Computed values

[DFT (r2SCAN)] rhombohedral Al4IrNiCo2 (R-3m): DOS(E_F) (with SOC) = 0.20 per eV per atom, cohesive energy E_c including the spin-orbit interaction = 5.02 eV atom⁻¹
[r2SCAN+rVV10] V2Te (P4/nmm): DOS(E_F) (with SOC) = 0.55 per eV per atom
[DFT (r2SCAN)] orthorhombic Sc5SbS4 (Immm): DOS(E_F) (with SOC) = 0.50 per eV per atom
[r2SCAN+rVV10] monoclinic SbAs2P (Pm): DOS(E_F) (with SOC) = 0.10 per eV per atom
[r2SCAN+rVV10] Ta2CSeS (P3m1): DOS(E_F) (with SOC) = 0.19 per eV per atom
[r2SCAN+rVV10] monoclinic Hg2KF6 (C2/m): DOS(E_F) (with SOC) = 0.30 per eV per atom
[DFT (r2SCAN)] orthorhombic GaPtLa (Pnma): DOS(E_F) (with SOC) = 0.50 per eV per atom
[r2SCAN+rVV10] monoclinic SnTiTe4 (P2/m): DOS(E_F) (with SOC) = 0.32 per eV per atom